First-principles data

compound & symmetry & functional & result \\
\hline
orthorhombic Lu₄S₃O₄ & No. 38 & MACE-MPA-0+D3(BJ) (machine-learned potential) & heat of formation -3.12 eV/atom \\
orthorhombic Mg₂Zn₂STe₃ & No. 25 & DFT-r2SCAN & calculated density 4.350 g/cm3; average nearest-neighbor distance 2.550 Å; cell parameter a 4.287 Å; lattice constant b 8.690 Å; c-axis lattice parameter 6.089 Å; mean interatomic distance between magnesium and its 4 nearest neighbouring atoms 2.695 Å \\